First-principles data

1. InZr$_{3}$CN (space group P$\bar{3}$m1, No. 164), neutral $\mathrm{Zr_{In}}$, 36-site supercell: LDA density of states within about 0.4 eV of the Fermi level 0.447 states/eV per atom
2. Pd$_{2}$Ta (space group Fmmm, No. 69): HISS density of states within about 0.4 eV of the Fermi level 0.302 states/eV per atom
3. Cu$_{6}$Ag(010) surface (space group Immm, No. 71), film 5.2 angstroms in thickness: CHGNet 0.3.0 (machine-learned potential) surface energy 0.98 J/m²
4. RhRuNbSc(110) surface (space group F$\bar{4}$3m, No. 216), film 11.2 angstroms in thickness: r2SCAN-L work function 4.12 eV
5. ordered Sn$_{0.4375}$Si$_{0.5625}$ (space group Cm, No. 8), neutral $\mathrm{Va_{Si}}$ (site 4 of 9), 48-site supercell: HSE06 (remark: doubtful: the moment doesn't fit the electron count, so bands are partly filled on this k-mesh) theoretical gap between filled and empty levels 0.000 eV, net spin moment of the cell 1 μB, largest spin moment on one atom 0.118 μB
6. Ni$_{5}$Pt$_{7}$ (space group P2/m, No. 10), neutral $\mathrm{Va_{Pt}}$ (next to 2 Ni and 10 Pt), 24-site supercell: r2SCAN density of states within about 0.4 eV of the Fermi level 1.006 states/eV per atom, spin polarisation near the Fermi level -48.61 %, net spin moment of the cell 13.29 μB, largest spin moment on one atom 1.081 μB
7. Mo$_{2}$BiCuO$_{8}$ (space group P1, No. 1), neutral $\mathrm{Bi_{i}}$, 36-site supercell: PBEsol net spin moment of the cell 1 μB, largest spin moment on one atom 0.364 μB
8. Al$_{3}$GaMg$_{2}$O$_{8}$ (space group R3m, No. 160), neutral $\mathrm{Al_{Mg}}$ (4-fold site), 56-site supercell, all Δμ = 0 relative to the elemental phases: PBEsol formation energy 0.71 eV
9. Li$_{3}$ClI$_{2}$ (space group Imm2, No. 44), $\mathrm{Br_{I}}$, 1 out of 10: PBEsol theoretical widest gap near the Fermi level 4.077 eV, theoretical gap between filled and empty levels 4.077 eV
10. CoFe$_{7}$ (space group Fmmm, No. 69): r2SCAN (remark: doubtful: it relaxed to a cell whose proportions differ from the given one's by over 8%; without LO-TO splitting) highest zone-center phonon frequency 317 cm⁻¹
11. GaInSeTe (space group P3m1, No. 156), neutral $\mathrm{O_{i}}$, 36-site supercell, all Δμ = 0 relative to the elemental phases: r2SCAN+D3(BJ) formation energy -2.03 eV
12. Sc$_{5}$YS$_{6}$ (space group C2/m, No. 12): HSE06 density of states within about 0.4 eV of the Fermi level 0.433 states/eV per atom
13. TiNb$_{2}$Hf$_{2}$C$_{5}$ (space group R3m, No. 160), neutral $\mathrm{Va_{Nb}}$ (site 1 of 2), 40-site supercell: PBEsol density of states within about 0.4 eV of the Fermi level 0.299 states/eV per atom
14. VZrHfS$_{6}$, $\mathrm{Ta_{V}}$ in a sheet, 1 out of 4: HSEsol theoretical widest gap near the Fermi level 0.287 eV, theoretical gap between filled and empty levels 0.000 eV, net spin moment of the cell 4 μB, largest spin moment on one atom 1.357 μB
15. AlCoFe$_{4}$ (space group P4/mmm, No. 123): EAM (force field) (remark: doubtful: it relaxed to a cell whose proportions differ from the given one's by over 8%) shear modulus (Hill average) 66.90 GPa, Young's modulus (Hill average) 175.5 GPa, elastic constant C11 216.0 GPa, elastic constant C12 139.6 GPa, elastic constant C13 129.8 GPa, elastic constant C33 177.3 GPa
16. Mo$_{13}$Ti$_{3}$ (space group Amm2, No. 38), $\mathrm{Zr_{Ti}}$ (next to 12 Mo and 2 Ti), 1 out of 6: r2SCAN+rVV10 density of states within about 0.4 eV of the Fermi level 0.596 states/eV per atom
17. 3R-CuLaO$_{2}$, $\mathrm{Rh_{Cu}}$, 1 out of 8: r2SCAN net spin moment of the cell 2 μB, largest spin moment on one atom 1.585 μB
18. Zn$_{2}$SrCs$_{2}$S$_{4}$(010) surface (space group C2/m, No. 12), film 8.1 angstroms in thickness: HISS theoretical band gap 2.90 eV
19. CaCO$_{3}$-IIIb(100) surface, film 8.7 angstroms in thickness: r2SCAN (remark: doubtful: it includes the strain energy of another functional's geometry) surface energy 0.46 J/m² [experimental value: CaCO3 (R-3c): surface energy = 0.23 J/m² (experimental)]
20. Sr2PdCu4Sb3 (space group P-4m2), neutral Sr interstitial, 30-atom cell, from the pure elements: PET-OMat-S (machine-learned potential) formation energy 2.78 eV
21. RuY$_{6}$Sb$_{2}$(10$\bar{1}$0) surface (space group P$\bar{6}$2m, No. 189), film 21.1 angstroms in thickness: HSE12s work function 2.94 eV
22. MoWNb$_{2}$C$_{4}$(11$\bar{2}$0) surface (space group P3m1, No. 156), film 5.9 angstroms in thickness: PET-OMat-S (machine-learned potential) surface energy 2.87 J/m²
23. Sn$_{2}$Pb$_{3}$Se$_{2}$Te$_{3}$ (space group R3m, No. 160): LDA (remark: doubtful: it includes the strain energy of another functional's geometry) formation energy -0.35 eV per atom
24. VPtGa (space group Cmcm), neutral Pt vacancy, 24-atom cell, from the pure elements: PBEsol formation energy 1.92 eV